Simulation summary

| formula | system | method | remark | result |
|---|---|---|---|---|
| low-density amorphous structure of InGaZnO₄ at 5.24 grams per cubic centimetre | O atom (bonded to 2 In and 2 Zn; 2.70 Å from the defect) at an O vacancy holding one H (charge -1; as H on metal; the missing O was bonded to 2 In and 1 Ga; nearest metals In at 1.6 Å, In at 2.0 Å, In at 2.9 Å, In at 3.5 Å and Ga at 3.5 Å) | HSE06 on r2SCAN geometries | such values missed their lab check; a learned potential made the glass; metals trap two of the electrons, and in HSE06 such forms are almost never as stable as charge +1 | ¹⁷O quadrupolar coupling constant C_Q -2.48 MHz |
| α-cristobalite SiO₂(101) surface with 4.9 single silanol groups per nm² | C atom (bonded to 3 C and Mg; one of 2 alike) of intact adsorbed Mg(EtCp)2, coverage 0.61 per nm² | PBEsol ΔSCF on r2SCAN+rVV10 geometries | its lab check passed, but had no case like this | C 1s BE (vs. E_vac of the adsorbate-free surface, one-point calibration to experiment) 288.97 eV |